Calculated properties

hydroxylated m-HfO2(-111) with 2.3 terminal OH, 2.3 bridging OH and 2.3 H2O per nm², Hf atom (bonded to 4 N, and to O of the surface) of intact adsorbed Hf(NEtMe)4, adsorption density 0.76 nm⁻² by r2SCAN ΔSCF on r2SCAN+rVV10 geometries (remark: not checked against measurements; at best metastable, as a reacted form is lower; a bond of the surface opens; less sure for a transition metal in a compound) → core-level Hf 4f7/2 binding-energy shift (relative to Hf bonded to 4 N in gaseous Hf(NEtMe)4) 0.04 eV, initial-state part of the Hf 4f7/2 shift (relative to Hf bonded to 4 N in gaseous Hf(NEtMe)4) 0.94 eV, final-state (screening) part of the Hf 4f7/2 shift (relative to Hf bonded to 4 N in gaseous Hf(NEtMe)4) -0.90 eV